[GGA-PBEsol] wolframite-type nickel tungsten oxide, at 6 GPa: magnetic moment = 0.3 μB per atom
[r²SCAN] cubic Ca6In2O (Fm-3m), +2% biaxial strain in the (110) plane, other dimensions held: mean distance to the nearest neighbour = 2.674 Å, shortest distance from Ca to its first shell of neighbours = 2.428 Å, longest distance from Ca to its first shell of neighbours = 2.444 Å
[HSE06+D3] rhombohedral silver(I) cyanide (R3m), -0.5% biaxial strain in the (11-20) plane: theoretical band gap = 4.6 eV
[vdW-DF] rhombohedral Li3WO3H3 (R3): formation energy = -1.5 eV per atom
[HSE] tetragonal ScSe4 (P4/mcc) (remark: doubtful: it includes the strain energy of another functional's geometry): formation energy = -0.8 eV per atom
[PET-OMat-S (machine-learned potential)] rhombohedral Lu2SiSe (R-3m): formation energy = -1.2 eV per atom
[PBEsol+DMFT] rhombohedral PbFeC2O6 (R-3m): largest lasting moment of a d shell in the paramagnet = 3.832 μB, largest instantaneous moment of a d shell = 3.856 μB
[MACE-MPA-0 (machine-learned potential)] PdAgZnAl (P-43m): shear modulus (Hill average) = 27.59 GPa, Young's modulus (Hill average) = 76.36 GPa, highest zone-centre vibration of the computed cell = 254.7 cm⁻¹, energy relative to the F-43m order = -9.904 meV/atom, Poisson's ratio (Hill average) = 0.384, longitudinal speed of sound in a polycrystal = 4.195 km/s
[GGA-PBEsol] Hf2IrGe2 (P4/mbm), on the lattice of Ta2IrGe2: density of states within about 0.2 eV of the Fermi level = 0.455 states/eV per atom
[SCAN] trigonal NaGeBiTe3 (P3m1): hole mass (harmonic mean over directions) = 0.444 m_e
[revTPSS] LaCuSb2O7Cl (P4/mmm): magnetic moment = 0.1 μB per atom
[HSE] monoclinic Y2Nb2SiO9 (C2/m), on the lattice of La2Nb2SiO9: theoretical band gap = 0.8 eV